| Compound | Space group | Case | Method | Remark | Result |
|---|---|---|---|---|---|
| tetragonal silver chromium bismuth chloride (AgCr2BiCl8) | I422 | - | r²SCAN+rVV10 | not the ground state | formation energy -1.2 eV atom⁻¹ |
| orthorhombic Zr6Cr3NiIr2 intermetallic | Cmmm | - | DFT-r2SCAN | - | net magnetic moment μ 0.3 Bohr magnetons per atom |
| tetragonal Y2SiS | I41/amd | - | LAK | - | density of states within about 0.2 eV of the Fermi energy 0.135 states/eV per atom |
| orthorhombic hafnium tin bismuth antimonide (Hf4Sn2Bi5Sb) | Fmm2 | - | DFT-PBEsol | - | formation energy -0.2 eV atom⁻¹ |
| tetragonal potassium cobalt phosphide (KCo2P2) | I4/mmm | - | DFT (LDA) | - | density of states within about 0.2 eV of the Fermi energy 0.409 states/eV per atom |
| tetragonal CoNi5 intermetallic | P4/mmm | - | MACE-MPA-0 (machine-learned potential) | - | softest optical mode frequency at q = 0 (negative if unstable) 111.4 cm⁻¹ |
| orthorhombic NbRuIrCu intermetallic | Pmmm | - | DFT (LDA) | - | formation energy -0.2 eV atom⁻¹ |
| tetragonal beryllium magnesium selenide (BeMgSe2) | P-4m2 | - | DFT (LDA) | - | formation energy -1.0 eV atom⁻¹ |
| rhombohedral Mg3Ba3SbAs2H3 | R3 | - | PET-OMAD-S (machine-learned potential) | - | cell volume per atom 23 Å³/atom |
| ZrMo2O8 | C2/m | - | HSE06+D3(BJ) | - | softest optical mode frequency at q = 0 (negative if unstable) 56.75 cm⁻¹ |
| tetragonal gold copper aluminum selenide (AuCuAl2Se4) | I-4 | - | r²SCAN+D3(BJ) | - | me* 0.13 m_0 |
| orthorhombic TaNb3V4Al4 intermetallic | Pmm2 | - | DFT-HSE06 | - | calculated band gap 0.0 eV |
| rhombohedral LaBaNO | R3m | (10-10) biaxial strain, ε∥ = +1.5%, ε⊥ = 0 | MACE-MPA-0 (machine-learned potential) | - | strain-induced change in total energy 5.307 meV/atom; average in-plane stress (σxx + σyy)/2 (tensile > 0) 2.648 GPa |
| cubic ZrMoV4 intermetallic | F-43m | - | DFT-PBEsol | - | electron-phonon resistivity at 300 K 110 μΩ cm |
| trigonal titanium niobium phosphide (TiNbP2) | P-3m1 | at the lattice parameters of TiWP2 | DFT-r2SCAN | - | calculated band gap 0.0 eV |
| rhombohedral cesium indium chloride (CsInCl3) | R-3 | - | r²SCAN+D3(BJ)-ATM | - | cell volume per atom 33 Å³/atom |